Calculated properties

## Zr₂NiSi₃ [Fmmm, no. 69], neutral zirconium vacancy (V_Zr) (next to 2 Ni and 10 Si), 24-atom supercell, elemental reference states
r2SCAN results
energy of formation: 3.94 eV

## Mg2AlBiO6 [R3], neutral Bi vacancy, 40-atom cell, from the pure elements
mBEEF results
remark: doubtful: it includes the strain energy of another functional's geometry
energy of formation: 8.35 eV

## CsMnCl3 [Pm-3m], neutral Mn vacancy, 40-atom cell, from the pure elements
PBEsol results
energy of formation: 1.49 eV

## La₄IrSe₂S [P2/m, no. 10], neutral selenium antisite on the sulfur site (Se_S), 32-atom supercell, elemental reference states
HSE06 results
remark: doubtful: it includes the strain energy of another functional's geometry
energy of formation: 0.29 eV